Simulation summary

Calculations on an O atom (bonded to 2 In and 1 Ga; 2.55 Å from the defect) at an O vacancy holding one H (charge -1; as H on metal; the missing O was bonded to 3 In and 1 Zn; nearest metals Zn at 1.7 Å, In at 2.0 Å, In at 2.3 Å, In at 2.3 Å and Zn at 3.0 Å) in InGaZnO4 (amorphous) with LAK on r2SCAN geometries (remark: such values missed their lab check; a learned potential made the glass; it may ionize in a larger cell; metals trap two of the electrons, and in HSE06 such forms are almost never as stable as charge +1) yield a quadrupole coupling C_Q of ¹⁷O of 3.45 MHz.